| Compound | Case | Functional | Remark | Result |
|---|---|---|---|---|
| the reaction SiH2Cl2* → SiH2Cl* + Cl* on Rh(211) | - | harmonic transition-state theory on RPBE//rev-vdW-DF2 | it probably has a faster way to split; the saddle is mainly another motion than the bond's breaking; further bonds break past the saddle; the reactant is unbound in this method, so this means little | log10 of the forward rate constant in s⁻¹ at 200 °C 11.9; log10 of the forward rate constant in s⁻¹ at 300 °C 12.1; log10 of the forward rate constant in s⁻¹ at 400 °C 12.1 |
| cyclo[CH(O)CHCH2CH2CHCH]* → chd* + O* on Ir(211) | chd: 1,3-cyclohexadiene | harmonic transition-state theory on optB88-vdW//rev-vdW-DF2 | the same calculation in rev-vdW-DF2 missed its lab check on barriers | log10 of the forward rate constant in s⁻¹ at 200 °C 3.0; log10 of the forward rate constant in s⁻¹ at 300 °C 4.7; log10 of the forward rate constant in s⁻¹ at 400 °C 6.0; log10(k_rev/s⁻¹) at 300 °C, per site at unit coverages -9.6 |